DFT results

[DFT (r2SCAN)] ordered Hf1.5Zr1.5Al (R32): volume = 20.9 Å³ per atom
[DFT (r2SCAN)] Ga6Fe6Tm (Immm): electrons per atom (filled shells, Tm 5d) = 2.4, band centre from the Fermi level (filled shells, Tm 5d) = -2.87 eV, electrons per atom (filled shells, Fe 3d) = 6.8, band centre from the Fermi level (filled shells, Fe 3d) = -2.48 eV, electrons per atom (filled shells, Ga 4s) = 1.2, band centre from the Fermi level (filled shells, Ga 4s) = -6.68 eV